We ran HSE06 on PbCl2F2 (No. 139) and found that its calculated direct gap E_g^dir is 2.86 eV. When SiO2: α-quartz with 1 C, 2 O and 1 H added, and 1 Si removed, in charge state +1, structure bed52e is calculated with our DFT code (PBEsol), the energy referenced to the starting point is -1.01 eV. We ran VASP (PBE) on C in the Si(001) surface at a strain of +3% and As chemical potential Δμ = −0.03 eV and found that its surface energy γ is 0.449 J/m^2, its threshold chemical potential for clearing is -0.829 eV, its average of the surface stress is 1.67 N/m, its absolute chemical potential offset from the nearest phase boundary is 0.73 eV and its ΔE (segregation) is 0.506 eV. We ran r2SCAN on a Mg3Pd2Au2(107) slab (No. 139) and found that its vacuum work function is 4.19 eV. We ran r2SCAN on Pb3Br2F4 (No. 139) and found that its magnetic moment per atom is 0.00 μB/atom. We ran r2SCAN on Ba2ZnMoO6 (No. 225) and found that its V/N is 13.3 Å³/atom. We ran HSE06 on Ce(HPO3)2 (No. 164) and found that its calculated band gap E_g is 3.24 eV. When a NiAsSe(210) slab (No. 198) (no spin) is calculated with r2SCAN, the surface energy γ is 0.70 J/m^2.